Calculated properties

- quartz (silica) in P3_221, substitutional zirconium impurity at the silicon site, μ_tot(q = 0) = 0 μB, μ_tot(q = -1) = 1 μB: r2SCAN (remark: the same atoms are lower as another defect; this method missed its lab check) ε(0/−) − Ev 6.54 eV, Ec − ε(0/−) 0.06 eV
- rutile-type TiO2 with 2 substitutional Bi on the Ti sublattice and 1 vacancy on the O sublattice per 12-formula-unit cell, lowest-energy configuration found, zero stress, space group Pm: r²SCAN+rVV10 (remark: not checked against measurements; the rutile cell is partly reconstructed; the rutile cell can't hold a distortion that may lower it; its symmetry isn't settled) proportion of the valence band edge derived from oxygen states 0.67, proportion of the valence band edge derived from bismuth states 0.23, proportion of the valence band edge derived from titanium states 0.10, Ti character of the CBM 0.89, O character of the CBM 0.08
- In-doped zinc-blende Al0.75Sc0.25N (4.17% of cations replaced), 0 GPa, Al34Sc12In2N48 quasirandom supercell, single configuration: r2SCAN (remark: not checked against measurements) lattice constant a 4.521 angstrom
- cubic boron phosphide, substitutional germanium impurity at the phosphorus site, N_defect = 1e20 cm^-3, charge state -1, free-carrier scattering omitted: r²SCAN + T-matrix and Boltzmann transport (remark: this method missed its lab check on dopants that give free carriers) mode-averaged phonon-defect scattering rate at ν = 1.5 THz 0.072 ns⁻¹, mode-averaged phonon-defect scattering rate at ν = 2 THz 0.25 ns⁻¹, mode-averaged phonon-defect scattering rate at ν = 3 THz 1.8 ns⁻¹, mode-averaged phonon-defect scattering rate at ν = 4 THz 11 ns⁻¹, mode-averaged phonon-defect scattering rate at ν = 6 THz 230 ns⁻¹, mode-averaged phonon-defect scattering rate at ν = 8 THz 91 ns⁻¹
- K + Ta system (two neutral atoms in free space), lowest electronic state found, relative to the separated-atom limit: scalar-relativistic MP2 (remark: not checked against measurements; lacks spin-orbit coupling, which matters here) potential energy of interaction with the atoms 1 Å apart 141.6 eV, potential energy of interaction with the atoms 1.1 Å apart 92.57 eV, potential energy of interaction with the atoms 1.2 Å apart 61.80 eV, potential energy of interaction with the atoms 1.3 Å apart 41.40 eV, potential energy of interaction with the atoms 1.4 Å apart 27.87 eV, potential energy of interaction with the atoms 1.5 Å apart 18.79 eV
- the aqueous half-reaction [RuO2F2(H2O)] + H2O + 2 H⁺ + 2 e⁻ ⇌ [RuF2(OH)2(H2O)2]: LC-ωPBE-D3(BJ)/SMD//B3LYP-D4 with no outer waters (remark: the same calculation in ωB97M-V/SMD missed its lab check; the method's mean absolute error on like measurements is 0.44 V) standard reduction potential vs. SHE 1.48 V
- gas-phase dissociative electron attachment e⁻ + ZrCl3(OEt) → ZrCl2(OEt) + Cl⁻: PBE0-D3(BJ)//ωB97X-D3(BJ) (remark: not checked against measurements) thermochemical threshold Eth(0 K) 1.44 eV
- gaseous Nb(OMe), name: methoxoniobium: CCSD(T)//ωB97X-D3(BJ) (remark: not checked against measurements) VIE 6.56 eV, adiabatic ionisation potential (AIP) 6.03 eV, EA_vert 0.79 eV, adiabatic electron affinity 0.83 eV, first VDE of the corresponding monoanion 0.85 eV